{"compound": "gaseous As(OMe)⁺", "system": "doublet, cation of: methoxoarsenic", "method": "ωB97X-D3(BJ)", "ZPE [eV]": 1.140, "harmonic wavenumber of the lowest-frequency vibration [cm^-1]": 125, "maximum harmonic vibrational wavenumber [cm^-1]": 3217}
{"compound": "Mo_5 cluster adsorbed on Ti(0001)", "system": "most stable configuration found, no reaction with the surface", "method": "RPBE", "remark": "the same calculation in r2SCAN+rVV10 missed its lab check; rests on an intact structure that is metastable against reacting with the surface; the slab's magnetism may be an artefact", "dissociation energy for loss of one atom as an isolated adatom [eV]": 0.75, "fragmentation energy into adsorbed clusters of 3 and 2 atoms [eV]": 0.98}
{"compound": "zinc-blende indium monoarsenide", "space_group": "F4̄3m", "system": "Sn substituting for In, using elemental reference phases for the atomic chemical potentials", "method": "HSE", "remark": "not checked against measurements", "ΔH_f (E_F = E_VBM + E_g/2) [eV]": 0.18, "energetically most favorable charge state, Fermi level halfway between VBM and CBM [e]": 1, "defect formation energy of the +1 charge state for E_F at the valence band edge [eV]": -0.03}
{"compound": "reaction MoCp2Cl2* + H* → MoCp2Cl* + HCl* on Mo(110)", "method": "optB88-vdW//rev-vdW-DF2", "remark": "the same calculation in rev-vdW-DF2 missed its lab check; the barrier may be far too high, as the path may not begin at the reactant's lowest pose; probably too high; only an estimate, as no saddle converged", "ΔE‡ from the separately adsorbed reactants [eV]": 3.24}
{"compound": "substitutional Ag on the Mo site at the (112)[11̄0] symmetric tilt grain boundary of C11b MoSi₂", "system": "boundary loaded with 1.22 solute atoms per nm²", "method": "r²SCAN", "remark": "not checked against measurements", "E_seg (best site, relative to the matching site in bulk MoSi₂, negative if bound) [eV]": -0.90}
{"compound": "interstitial H in the near-interface region of a pseudomorphic Al₀.₅Ga₀.₅N/GaN(0001) heterostructure", "system": "2.4 Å into the Al0.5Ga0.5N from interface 1, the Ga face, (0001), of GaN against Al0.5Ga0.5N, bonded to 1 N at charge +1, bonded to 2 Al + 1 Ga at charge -1", "method": "r²SCAN", "remark": "one site in one model; shallow levels aren't counted; its depth differs with its charge", "q(E_F = E_VBM), GaN [e]": 1, "charge state with the lowest formation energy for E_F at the CBM of GaN [e]": -1}
{"compound": "bare CoSi2(111), ending in a Si-Co-Si trilayer", "system": "O atom (bonded to H and C) of intact adsorbed acetic acid, coverage 0.91 per nm²", "method": "RPBE ΔSCF on r²SCAN+rVV10 geometries", "remark": "not checked against measurements; at best metastable, as a reacted form is lower", "binding-energy shift ΔE_b of the O 1s photoemission peak after adding the work function of the surface without adsorbates, taking O attached to H and C in gas-phase AcOH as zero [eV]": -1.63}
{"compound": "Cl substituting for Ti at the coincidence interface of C54 TiSi2(001) with Si-terminated 3C-SiC(111)", "system": "1 solute per 0.59 nm², 3:7 surface-cell coincidence, twist 10.7°, SiC strain 1.6% and 1%, axes set so that a < b < c", "method": "GGA-PBEsol", "remark": "the same calculation in r2SCAN missed its lab check; an idealized interface, with no sites tried inside the SiC; the two sides sheared, so it depends on the coverage", "Rice-Wang change in cleavage work per impurity atom (negative when embrittling), impurity left on the TiSi₂ side of the cleaved interface [eV]": -2.46}
{"compound": "one Hf atom filling a monovacancy 3.1 Å beneath the W(100) surface", "method": "rev-vdW-DF2", "remark": "this method missed its lab check on pure metals", "Hf_W defect formation energy with chemical potentials from solid Hf and solid W [eV]": -0.22, "segregation energy relative to the equivalent site 4.6 Å below the surface (negative if this site is favored) [eV]": -0.38}
{"compound": "gaseous GaH2F", "system": "name: fluorodihydridogallium", "method": "B2GP-PLYP-D3(BJ)//ωB97X-D3(BJ)", "vertical ionization energy [eV]": 11.76}
{"compound": "ruthenium monoaluminide", "space_group": "Pm3̄m", "system": "under (112)[1̄1̄1] shear, all other stress components relaxed", "method": "r²SCAN", "remark": "past the first instability in r2SCAN", "strain along the plane normal under 24.5% shear [%]": 3.6, "strain along the plane normal under 25.4% shear [%]": 3.8, "strain along the plane normal under 26.2% shear [%]": 4.0, "strain along the plane normal under 28% shear [%]": 4.5}
{"compound": "SiMe3(NHSiMe3) adsorbed on 4H-SiC(0001), with one H on each top Si atom", "system": "not dissociated, surface concentration 0.64E14 cm-2", "method": "RPBE-D3//r²SCAN+rVV10", "remark": "not checked against measurements", "ΔE_ads (negative means binding) [eV]": -0.46}
{"compound": "aqueous Si–N bond hydrolysis in the silicon nitride model cluster Si(NH₂)₂F-NHSiH₃ with assistance from H₂PO₄⁻", "system": "3 additional explicit H₂O, etchant at 1 mol L⁻¹, associative reaction path", "method": "ωB97M-V/SMD//B3LYP-D4", "remark": "this method missed its lab check", "electronic energy of the adduct (third intermediate) referenced to the infinitely separated reactants [kJ mol⁻¹]": -95.2, "electronic energy of the fourth transition state (hydrogen transfer) relative to the isolated reactants [kJ mol⁻¹]": -83.0, "relative electronic energy of intermediate 4 (adduct, separated reactants = 0) [kJ mol⁻¹]": -99.7, "electronic energy of the fifth transition state relative to the separated reactants (Si-O forms) [kJ/mol]": -83.9, "ΔE_el(INT5, adduct) vs. separated reactants [kJ mol⁻¹]": -99.2, "electronic energy of the sixth transition state relative to the separated reactants (H transfer) [kJ/mol]": -96.9}
{"compound": "the reaction Ru(PF3)5* → Ru(PF3)4* + PF3* on Ru(0001) precovered with 3.8 N per nm²", "system": "1.59 nm² cell", "method": "harmonic transition-state theory on rev-vdW-DF2", "remark": "this method missed its lab check on clean surfaces' barriers; an adsorbed state may be short-lived; the barrier may be too high, as the path starts above the reactants' lowest state; further bonds break past the saddle", "log10 of the reverse rate constant in s⁻¹ at 300 °C, per site at unit coverages": -14.1}
{"compound": "an O vacancy near the interface of amorphous Al2O3 on amorphous In3GaZn2O8", "system": "4.2 Å into the amorphous In3GaZn2O8 from interface 2, at a site bonded to 3 In", "method": "HSE", "remark": "one site in one model; this method missed its lab check", "isotropic 115In hyperfine parameter at the most spin-polarized atom in charge state +1 [MHz]": 3155.4}
{"compound": "gas-phase dissociative electron attachment e⁻ + SnMe4 → SnMe3 + CH3⁻", "method": "ωB97M-V//ωB97X-D3(BJ)", "remark": "not checked against measurements", "thermochemical onset at 0 K [eV]": 2.95}
{"compound": "the gas-phase dissociative ionization e⁻ + InMe2(SH) → InMe2 + SH⁺ + 2 e⁻", "method": "CCSD(T)//ωB97X-D3(BJ)", "remark": "not checked against measurements", "thermochemical onset at 0 K [eV]": 13.76}
{"compound": "amorphous InGaZnO4 of low density (5.24 g/cm³)", "system": "24 In atoms, defect-free, quenched sample 7", "method": "r²SCAN", "remark": "not checked against measurements; a learned potential made the glass", "average initial-state In 1s binding energy shift of the 4 atoms coordinated by 4 O, relative to the average over all In atoms [eV]": 0.16, "average initial-state In 1s binding energy shift of the 14 atoms coordinated by 5 O, relative to the average over all In atoms [eV]": -0.08, "average initial-state In 1s binding energy shift of the 6 atoms coordinated by 6 O, relative to the average over all In atoms [eV]": 0.08}
{"compound": "wurtzite ZnO", "space_group": "P63mc", "system": "interstitial H next to interstitial H, charge 0, atom: Zn with 4 O at 1.94 to 2.02 Å, 2.0 Å from the defect", "method": "HSE06 ΔSCF on r²SCAN geometries", "remark": "such values missed their lab check, which had only other elements", "Zn 2p core-level binding energy shift from the defect-free crystal [eV]": 0.14}
{"compound": "polar orthorhombic HfO₂ (space group 29) with cation-site Mn at 3.12% and compensating O vacancies on 1.56% of the O sublattice", "system": "unstressed, one Hf₃₁MnO₆₃ SQS, uniform polarization inversion, polar → tetragonal → reversed polar", "method": "GGA-PBEsol", "remark": "not checked against measurements", "ferroelectric switching barrier [meV per formula unit]": 66.5, "energy difference between the reversed and initial states at fixed dopant positions [meV per formula unit]": 10.3, "half of the polarisation reversal 2P_s along the c-axis [μC cm⁻²]": 50.6}
{"compound": "reaction [Zr(HPO₄)(OH)₂(H₂O)₃](aq) ⇌ [Zr(HPO₄)(OH)₃(H₂O)₂]⁻(aq) + H⁺(aq)", "system": "ligand, in any protonation state: phosphate", "method": "LC-ωPBE-D3(BJ)/SMD//B3LYP-D4 with no outer waters and a literature proton hydration energy", "remark": "the same calculation in ωB97M-V/SMD missed its lab check; the method's mean absolute error on like measurements is 4.1 log units", "−log₁₀ K_a (T = 25 °C)": 4.3}
{"compound": "MoO(OH) → Mo(OH) + O (gas phase)", "method": "PBE0-D3(BJ)//ωB97X-D3(BJ)", "remark": "not checked against measurements", "0 K bond dissociation energy [eV]": 6.39}
{"compound": "Ta_6 cluster adsorbed on Cu(111)", "system": "unreacted adsorbed state", "method": "RPBE", "remark": "the same calculation in r2SCAN+rVV10 missed its lab check; a larger cell may hold a lower, longer shape", "energy of the heaped or upright form less the flat-lying form [eV]": -0.65}
{"compound": "formation of PH₃ and InBr(OH)₂(H₂O) from HBr and In(OH)₂(PH₂)(H₂O) in aqueous solution", "system": "undissociated solutes at 1 mol L⁻¹ in pure water, no explicit solvent molecules", "method": "LC-ωPBE-D3(BJ)/SMD//B3LYP-D4", "remark": "checked against only a few measurements", "Δ_rG(25 °C) [kJ mol⁻¹]": -80.6}